Computed values

formula; case; theory; remark; log₁₀(r(TiSi2(001))/r(SiO2)), T = 150 °C
bare C54-TiSi2(001) vs. a-SiO2 (4.1 OH/nm²); "initial uptake of tricarbonyl(trimethylenemethane)ruthenium after the inhibitor acetylacetone (enol) (100 Pa; a layer with a one-molecule gap in each cell wherever it stays), 10 Pa precursor partial pressure"; transition-state theory on r2SCAN+rVV10 (no better than guessing on published processes); "this method missed its lab check on sticking probabilities; first steps on ideal surfaces, not a film's selectivity; one patch of a glass that a learned potential made; the reference surface relaxed to a lower form; the slab has a lower form; this approach missed its lab check on selectivity; uptake on TiSi2(001) is rough"; 7.6